At the PBE level, Mg2CdZnO4 (P4/mmm) (+1% uniaxial strain along [110]) shows an E(ε) − E(0) of 0.623 meV atom⁻¹ and a σ (uniaxial, tension positive) of 1.937 GPa.